DFT results

[LAK ΔSCF on r2SCAN geometries] amorphous phase of In-Ga-Zn-O with 1:1:2 cation stoichiometry, Zn atom (neighbours O at 1.85, 1.87 and 1.96 Å; nearest metal Zn at 2.94 Å; 2.37 Å from the defect) at an O vacancy (charge +2; the missing O was bonded to 4 Zn; nearest metals Zn at 1.9 Å, Zn at 2.2 Å, Zn at 2.4 Å, Zn at 2.7 Å and Zn at 2.9 Å) (remark: not checked against measurements; a learned potential made the glass; without the cell's charged background, about 0.2 eV higher per unit of positive charge): Zn 2p XPS binding energy shift vs. the mean over Zn atoms in the defect-free film = 0.40 eV
[harmonic transition-state theory on rev-vdW-DF2] the reaction MoO2Cl2* → MoOCl2* + O* on Si-terminated Mo3Si(110) precovered with 3.7 N(CH3)2 per nm², 1.35 nm² cell (remark: this method missed its lab check on clean surfaces' barriers; the layer rearranges into a higher form than its reference, and a lower one may exist; the search may have missed a lower arrangement of the layer; may be too fast, as any rise to the separated fragments isn't counted): base-10 logarithm of the forward reaction rate constant in s⁻¹ at 200 °C = 6.8, base-10 logarithm of the forward reaction rate constant in s⁻¹ at 300 °C = 7.9, base-10 logarithm of the forward reaction rate constant in s⁻¹ at 400 °C = 8.7, base-10 logarithm of the reaction probability per incident gas molecule at 300 °C, if not blocked by the layer = 0.0
[r2SCAN+rVV10 with HSE06 band edges] hexagonal CdS, point defect Bi_Cd (remark: a further charge may be stable): maximum stable charge state, q_max = 1 e, lower end of the stable charge-state range = 0.00 e
[B3LYP-D4/C-PCM] the aqueous cleavage of the Si-N bond of Si(NH2)2(OH)-NHSiH3 (a cluster model of silicon nitride) by acid hydrolysis with H3O⁺, 2 further explicit waters, etchant at 1 mol/L, associative path (remark: this method missed its lab check; probably overstates the barrier, as another protonated group would leave first; ωB97M-V's Si-N barriers are far below those from measured etch rates): ΔG at 25 °C from the lower to the upper of the two points defining the ωB97M-V barrier = 67.5 kJ/mol
[RPBE on rescaled r2SCAN geometries] ZrN in Fm3̄m, no. 225, helium trapped by the nitrogen vacancy, He next to 3 Zr and 3 N (remark: not checked against measurements): interstitial He–vacancy binding energy without zero-point correction (positive = attractive) = 0.81 eV, E_b(He–vacancy) for interstitial He (positive = bound, incl. r²SCAN ZPE) = 0.84 eV
[HSE06] MgZnSe₂ in P4̄m2, no. 115, point defect Ge_Se, an ordered alloy (remark: this charge state isn't settled): distance between Ge and its nearest neighbor Zn in the 0 charge state = 2.42 Å, off-center displacement of Ge (charge state 0) = 0.20 Å
[r2SCAN molecular dynamics] O-modified TiN(100) (11.2 O nm⁻² added to the bare surface), recoil ejection of Ti from the surface, kick along the outward normal to the Ti atom, which has 1 Ti-N and 4 Ti-O bonds to the surface and lies 0.42 Å below the highest atom, 0.71 nm² cell at 0 K, one trajectory after a recoil of 23.52 eV: change in potential energy ΔU at t = 5.61 fs = 1.65 eV, change in potential energy ΔU at t = 11.52 fs = 4.09 eV, change in potential energy ΔU at t = 16.82 fs = 6.65 eV, change in potential energy ΔU at t = 24.06 fs = 10.57 eV, change in potential energy ΔU at t = 32.76 fs = 13.20 eV, change in potential energy ΔU at t = 41.44 fs = 13.65 eV
[r2SCAN+rVV10] clean silicon (111) surface with its 2×2 adatom–rest-atom reconstruction, Cl atom (bonded to Si of the surface) of reacted SiH2Cl2 (split into ClH2Si (on Si) and Cl (on Si)), coverage 0.65 per nm² (remark: the real surface's full reconstruction is left out; other products may be lower): distance from adsorbate Cl to the bonded surface Si atom = 2.07 Å, vertical offset Δz from the highest non-H atom of the pre-adsorption surface = 2.3 Å
[HSE06 on r2SCAN geometries] amorphous oxide of In and Zn in the atomic ratio 1:3, O atom (bonded to 1 In and 3 Zn; 3.59 Å from the defect) at an O vacancy (charge +2; the missing O was bonded to 2 In and 1 Zn; nearest metals In at 2.4 Å, In at 2.4 Å, Zn at 2.7 Å, Zn at 3.0 Å and Zn at 3.4 Å) (remark: such values missed their lab check; a learned potential made the glass): ¹⁷O quadrupole coupling C_Q (eQV_zz/h) = -2.92 MHz
[r2SCAN-D4//ωB97X-D3(BJ)] reactant-side complex in the gas-phase protolytic ligand exchange TaI₅ + (CH₃)₃CNH₂ → Ta((CH₃)₃CNH)I4 + HI, singlet (remark: not checked against measurements): H_rel (298 K, separated reactants as zero) = -95.0 kJ/mol
[r2SCAN on r2SCAN+rVV10 geometries] bare Al(111) slab, C atom (bonded to H and 2 C) of intact adsorbed hexafluoroacetylacetone (enol), coverage 0.91 per nm²: net Bader charge of the carbon atom in the ground state = -0.02 e, final-state partial charge on C from Bader analysis, including the charge of the core hole = -1.25 e, Bader electrons gained by the adsorbate upon core-hole creation (overestimates the charge transfer) = 0.59
[r²SCAN] F on N's site with added H near the interface of SiO2 on the polar faces of GaN, 3.2 Å into the GaN from interface 1, the Ga face, (0001), of GaN against SiO2 (remark: one site in one model; an unsure charge correction; its depth differs with its charge; the same calculation in HSE06 missed its lab check): Fermi level position above the GaN VBM where the stable charge state changes between +3 and +1 = 0.90 eV